Z-phase TaCrN in P4/nmm by DFT-r2SCAN (remark: without LO-TO splitting) → highest phonon wavenumber at q = 0 (without LO–TO splitting) 588 cm^-1